Within rev-vdW-DF2, cyclic C(C(CH2)2)CH(O)CHC(CH2)CHCH adsorbed on Ru(0001) (remark: this method missed its lab check) is found to have a formation energy referenced to gas-phase CH4, H2O and H2 of 7.05 eV.